- bare Mo(110) as against amorphous SiO2 with 4.1 × 10¹⁴ OH/cm², initial uptake of Mo(CO)6 after the inhibitor aniline (100 Pa; a full layer wherever it stays), precursor at 10 Pa: transition-state theory on optB88-vdW//r2SCAN+rVV10 (no better than guessing on published processes) (remark: r2SCAN+rVV10 missed its lab check on sticking probabilities; first steps on ideal surfaces, not a film's selectivity; one patch of a glass that a learned potential made; the slab has a lower form; this approach missed its lab check on selectivity; uptake on Mo(110) may be too low) base-10 logarithm of the uptake rate on Mo(110) relative to SiO2 at 150 °C -10.8, base-10 logarithm of the uptake rate on Mo(110) relative to SiO2 at 250 °C -9.4, base-10 logarithm of the uptake rate on Mo(110) relative to SiO2 at 350 °C -8.4